Simulation summary

formula & space group & system & method & remark & result \\
\hline
germanium-I & - & vacancy paired with a substitutional As dopant, global-minimum configuration found for each charge state & DFT-HSE06 & the spin is unsure & trace of the relaxation volume tensor for q = -1, E$_{F}$ at the VBM -16.5 Å³; trace of the relaxation volume tensor for q = -1, E$_{F}$ at the CBM -24.6 Å³; change in formation energy per unit tensile biaxial strain in the (001) plane for charge state -1 with the Fermi level at the valence band maximum 97 meV/%; strain derivative of the defect formation energy for uniaxial stress along [110] (tensile strain positive), charge state -1, E$_{F}$ at the VBM, minimum over defect orientations 15 meV/%; max ∂E$_{form}$/∂ε for [110] uniaxial stress, tension positive, maximum taken over orientations, charge state q = -1, ε$_{F}$ = VBM 80 meV/% \\
H-saturated Si(100)-2×1 (two H per dimer, one on each Si) & - & reaction Si-H* + SiH3(NMe2) → Si-SiH3* + HNMe2 (ligand exchange on a hydrogen-ended surface), calculated in a cell of 1.18 square nanometers & r2SCAN+rVV10 & its k-points omit Γ, so the gap may be too wide & lowest unoccupied eigenvalue of the final-state slab (E$_{vac}$ = 0, any gas-phase product removed) -3.56 eV \\
cubic BAs (boron arsenide) & F-43m, #216 & substitutional N on the As site at the As-core 30° Shockley partial, Burgers vector 1/6⟨112⟩, line along ⟨110⟩, glide plane (111), core structure: glide set, with its core atoms paired along the line, one defect per 13.5 Å of line & HSE06 on r2SCAN geometries & the same calculation in r2SCAN missed its lab check in Si & defect–dislocation binding energy for q = 0, positive for attraction 0.86 eV \\
GaAs & F-43m & Te on As's site at the perfect screw dislocation, Burgers vector 1/2⟨110⟩, line along ⟨110⟩, core structure: glide set, reconstructed with a double period, one defect per 16.0 Å of line & HSE06 on r2SCAN geometries & the same calculation in r2SCAN missed its lab check in Si & defect–dislocation binding energy at E$_{F}$ = E$_{V}$ + 0.17 eV, positive for attraction 0.35 eV; defect–dislocation binding energy at E$_{F}$ = E$_{V}$ + 1.16 eV, positive for attraction 0.97 eV \\
oxygen interstitial close to the amorphous HfO$_{2}$/amorphous InGa$_{3}$Zn$_{2}$O$_{8}$ interface & - & 5.9 Å into the amorphous InGa3Zn2O8 from interface 1, bonded to 1 Ga + 1 O + 1 Zn at charge 0, bonded to 3 Ga at charge -2 & DFT-HSE06 & one site in one model; the defect moves or rebonds away from this site; its depth differs with its charge & total spin moment in charge state -1 1 μ_B; closest-neighbor bond length of the O atom, to Ga, charge state -1 1.892 Å; partial charge of the oxygen atom from intrinsic atomic orbitals, charge state -1 -0.64 e; Hirshfeld spin on the main spin-bearing atom, O, q = -1 0.48 μ_B \\
the aqueous cleavage of the Si-N bond of SiF3-NHSiH3 (a cluster model of silicon nitride) by water (helped by H2SO4) & - & 3 further explicit waters, etchant at 1 mol/L, its parts already together, associative path & PBE0-D3(BJ)/SMD//B3LYP-D4 & this method missed its lab check; rough, as its top isn't a saddle; ωB97M-V's Si-N barriers are far below those from measured etch rates & effective activation Gibbs energy at 25 °C (maximum rise above the lowest preceding minimum, reactants and off-path minima included) 38.7 kJ/mol; common logarithm of the transition-state theory (TST) rate per bond per second with 1 molar pre-associated etchant at 25 °C 6.0 \\
aqueous [Au(C3H4N2)2(H2O)2]³⁺ & - & square planar, singlet, ligand bound by 2 ring N, protonated at ring N ×2; ligand, in any protonation state: imidazole & ωB97M-V/SMD//B3LYP-D4 with no outer waters & - & Au–ligand Wiberg bond order (ring N donor) 0.53; WBI(Au–OH₂) 0.30 \\
Cr solute atom in the [001]-tilt Σ5 (210) symmetric grain boundary of bcc Mo & - & one impurity atom per 0.89 nm² & DFT-r2SCAN & only its sign was checked against measurements; the fracture surfaces are metastable & effect of solute on work of separation, per solute atom, Rice-Wang (positive = cohesion-enhancing, negative = embrittling), ground-state solute site on either fracture surface -0.56 eV; work of separation with solute minus that without, per area (solute at the most stable site of either fracture surface) -0.10 J/m² \\
reaction Ru(Me-amd)2(CO)2* → Ru(Me-amd)2(CO)* + CO* on Ru(0001) precovered with 13.2 Al per nm² & - & 1.59 nm² cell, Me-amd: N,N'-dimethylacetamidinate & r2SCAN+rVV10//rev-vdW-DF2 & the same calculation in rev-vdW-DF2 missed its lab check on clean surfaces' barriers; the surface itself rearranges; the search may have missed a lower arrangement of the layer & transition-state energy relative to the adsorbed reactant 1.21 eV; E$_{TS}$ relative to the gas-phase reactant -1.10 eV \\
outward diffusion of O at the Si-terminated MnP-type RhSi(011) surface & - & axes b < a < c, the most weakly bound atom of an adsorbed layer of 5.1 O atoms/nm² (4 per cell), with the others left on the surface, from its most stable site up to 2.15 Å deep to that on the surface & BEEF-vdW + harmonic transition-state theory on rescaled rev-vdW-DF2 geometries and vibrations & not checked against measurements; the saddle leads to a state with a displaced host atom & decimal logarithm of the rate constant k in reciprocal seconds at 200 °C 7.0; decimal logarithm of the rate constant k in reciprocal seconds at 300 °C 8.0; decimal logarithm of the rate constant k in reciprocal seconds at 400 °C 8.7 \\
the aqueous cleavage of the Ge-Ge bond of GeH-Ge at a corner of a ten-atom cage cut from germanium and capped with H, as on a (111) face (a cluster model of germanium) by F⁻ & - & 3 further explicit waters, etchant at 1 mol/L, direct path with no adduct & ωB97M-V/C-PCM//B3LYP-D4 & this method missed its lab check; no saddle was found, so a constrained structure stands in for it & free energy of activation for step 1 (Ge-Ge bond rupture with Ge-F bond formation) relative to the separate reactants at 25 °C 144.1 kJ/mol \\
the reaction SiH3CH3* → SiH2CH3* + H* on Si-terminated Mo3Si(110) precovered with 7.4 CH3 per nm² & - & 1.35 nm² cell & RPBE//rev-vdW-DF2 & the layer rearranges into a higher form than its reference, and a lower one may exist; the layer has a lower arrangement that the search missed; the reactant is unbound in this method, so this means little & transition-state energy relative to the adsorbed reactant 0.26 eV \\
Ga vacancy with added 2 H near the interface of Al2O3 on As-terminated In0.5Ga0.5As(001) & - & 5.4 Å deep in In$_{0.5}$Ga$_{0.5}$As, interface 1, top As-terminated In$_{0.5}$Ga$_{0.5}$As(001)/Al$_{2}$O$_{3}$ interface & HISS & one site in one model; the defect moves or rebonds away from this site; not checked against measurements & E$_{bind}$(2 H) referenced to free atoms, positive for binding, q = +1 for both initial and final states 4.74 eV; E$_{bind}$(2 H) referenced to free atoms, positive for binding, q = 0 for both initial and final states 5.66 eV; E$_{bind}$ (positive = bound) referenced to 2 H atoms in vacuum, E$_{F}$ = E$_{V}$ of In$_{0.5}$Ga$_{0.5}$As 4.62 eV; E$_{b}$ relative to 2 isolated H atoms (E$_{b}$ > 0 if bound), E$_{F}$ at midgap of In$_{0.5}$Ga$_{0.5}$As 5.29 eV \\
a-In–Ga–Zn–O with cation ratio In:Ga:Zn = 3:2:1 & - & In atom (bonded to 7 O; to 6 O without the defect; 2.75 Å from the defect) at interstitial H (charge -1; as a hydroxyl; nearest metals Ga at 2.6 Å, Ga at 2.6 Å, In at 2.6 Å, Ga at 2.6 Å and In at 2.7 Å) & DFT-r2SCAN & such values missed their lab check, which had only other elements; a learned potential made the glass; it may ionize in a larger cell; metals trap two of the electrons, and in HSE06 such forms are almost never as stable as charge +1 & ¹¹⁵In quadrupolar coupling constant C_Q -150 MHz; quadrupolar asymmetry parameter η$_{Q}$ 0.80 \\
intermediate in the gas-phase oxidative addition of SiH$_{4}$ to RuH$_{2}$(PF$_{3}$)$_{3}$ to give RuH$_{3}$(SiH$_{3}$)(PF$_{3}$)$_{3}$ & - & singlet state, after bond formation but before bond cleavage & ωB97X-D3(BJ) & - & scissile Si–H bond distance 2.03 Å; Mayer bond order for the silicon–hydrogen bond that undergoes cleavage in the reaction 0.22; d(Ru–Si) for the bond formed by the reaction 2.42 Å; Mayer bond order of the new Ru–Si bond made by the reaction 0.66; d(Ru–H) for the bond formed by the reaction 1.64 Å; Mayer bond order of the new Ru–H bond made by the reaction 0.65 \\
single Ca atom on free-standing monolayer 1H-WS$_{2}$ with one S of the top layer substituted by O & - & at the saddle point for penetration through the sheet & r2SCAN+rVV10 & - & z (mid-plane of the sheet = 0) -0.23 Å; atoms-in-molecules (AIM) charge on Ca 1.22 e; local magnetic moment on the Ca atom from Hirshfeld partitioning 0.00 μ_B; net spin moment 0.0 μ_B; shortest calcium–oxygen distance 2.06 Å; shortest calcium–tungsten distance 2.34 Å \\